Calculated properties

With r2SCAN + T-matrix, we obtain for Ge on Si's site in 4H-SiC (P63mc) (4H polytype, hexagonal (h) Si site, neutral) (remark: not checked against measurements) a frequency of the lowest phonon-scattering resonance, sharp or broad, determined from scattering phase shifts of 6.8 THz. With r2SCAN + T-matrix, we obtain for W on Al's site in wurtzite AlN (P63mc) (charge +1, 2 unpaired electrons) (remark: not checked against measurements; the defect's scattering is probably a little low; a charged defect's resonance can depend on the cell's size; leaves out scattering by the defect's spin or reorientation) a frequency of the lowest phonon-scattering resonance, sharp or broad, determined from scattering phase shifts of 2.3 THz.